gas-phase proton-transfer reaction SiHCl(OCH3)2 + CH3OH → SiH(OCH3)3 + HCl; ωB97X-D3(BJ); Si-O distance (new bond, first product): 1.64 Å; Mayer bond index for the Si-O bond formed in the first product: 1.15; Hirshfeld partial charge on the Si atom of the first product: 0.50 e; H-Cl distance (new bond, second product): 1.28 Å; Mayer bond order between the newly bonded H and Cl atoms in the second product: 0.99
intermediate in the aqueous cleavage of the Si-O bond of Si(OH)3-OGe(OH)3 (a cluster model of SiGe's oxide) by F⁻ with NH4⁺, 3 further explicit waters, etchant at 1 mol/L, its parts already together, associative path; at this point: adduct; B3LYP-D4/C-PCM; Si-O bond distance (bond to the leaving group): 1.736 Å; interatomic distance between Si and F in the new bond: 1.746 Å; angle θ between the newly formed bond and the bond to the leaving group (LG): 178 deg